Simulation summary

## Ba3BiAs3 (space group P2_13)
r2SCAN+rVV10 results
bulk modulus: 33 GPa

## Mn2TiO5 (space group Cmcm)
HSE results
calculated least direct gap: 3.14 eV
density: 4.29 g/cm³
energy above competing phases: 38 meV/atom